DFT results

RPBE//rev-vdW-DF2 run on Ti(NH3)I(ads) → TiI(ads) + NH3(ads) on mixed-terminated (N/Ti) TiN(100) finished: reaction barrier measured from the adsorbed reactant = 0.59 eV
LAK on r2SCAN geometries run on In2O3 with an amorphous structure, O atom (bonded to 3 In; 1.78 Å from the defect) at interstitial H (charge -1; as a hydroxyl; nearest metals In at 2.9 Å, In at 2.9 Å, In at 2.9 Å, In at 3.0 Å and In at 3.0 Å) (remark: such values missed their lab check; a learned potential made the glass; it may ionize in a larger cell; metals trap two of the electrons, and in HSE06 such forms are almost never as stable as charge +1; includes a lasting rearrangement of the glass) finished: ¹⁷O quadrupolar coupling constant C_Q = 2.38 MHz
r2SCAN+rVV10 run on Yb-doped wurtzite AlN with Yb on 8.33% of cation sites, stress-free, one quasi-random Al44Yb4N48 cell, single domain finished: electronic (clamped-ion) part of the piezoelectric coefficient e33 = -0.45 C/m², internal-strain contribution to the piezoelectric constant e33 = 2.17 C/m², unrelaxed-ion elastic constant C33 = 440 GPa
DD-RSH-CAM run on HfZrO4 in Cmmm, interstitial Zn (remark: a lower state may be missing; a less sure level; a charge may not be stable; this method missed its lab check on levels) finished: emission bandwidth at 300 K for hole capture by a center of charge +1 = 0.73 eV
transition-state theory on r2SCAN+rVV10 run on AlN(10-10) with adsorbed NH2 (one per top Al) and H (one per top N), reaction N-AlEt2* + NH3 → N-AlEt(NH2)* + C2H6 (co-reactant's ligand exchange; following N-H* + AlEt3 → N-AlEt2* + C2H6; the grafted Al is bonded to one N and one NH2 of the surface), 0.93 nm² cell (remark: this method missed its lab check on barriers; a higher saddle may lie on the way) finished: log10(rate/s⁻¹) per free site from the gas at 1 Torr, 100 °C = -10.1, log10(rate/s⁻¹) per free site from the gas at 1 Torr, 200 °C = -7.5, log10(rate/s⁻¹) per free site from the gas at 1 Torr, 300 °C = -5.8, log10(rate/s⁻¹) per free site from the gas at 1 Torr, 400 °C = -4.6, log10 of the surface reaction rate constant in s⁻¹, starting from the adsorbed state, at 100 °C = -5.1, log10 of the surface reaction rate constant in s⁻¹, starting from the adsorbed state, at 200 °C = -1.5
r2SCAN+rVV10 run on α-quartz SiO2(10-10) with 7.6 vicinal silanols per nm², surface O atom (bonded to H and Si, and to Hf of the adsorbate; donating an H bond to Cl; level with the adsorbate-free surface's top heavy atom; one of 2 alike) beside the adsorbed product of the step O-H* + HfCl4 → O-HfCl3* + HCl, coverage 0.76 per nm² (remark: the product may have lower forms) finished: interatomic distance between bonded O and H atoms = 0.97 Å, interatomic distance between bonded O and Si atoms = 1.64 Å, bond length between surface O and adsorbate Hf = 2.55 Å, H···Cl hydrogen-bond length (as donor) = 2.28 Å
RPBE//rev-vdW-DF2 run on cyclic C(CF3)CHC(CF3)OSiO adsorbed on the Cu(111) surface (remark: the same calculation in rev-vdW-DF2 missed its lab check) finished: formation energy referenced to gas-phase HF, CH4, H2O, SiH4 and H2 = 11.02 eV
r²SCAN run on rutile stannic oxide, interstitial Si atom (Si_i) (remark: a lower state may be missing; the spin is unsure) finished: number of unpaired electrons in the +4 charge state = 0.0, number of unpaired electrons in the +3 charge state = 1, μ_Si in the PAW sphere at defect charge state q = +3 = 0.00 Bohr magnetons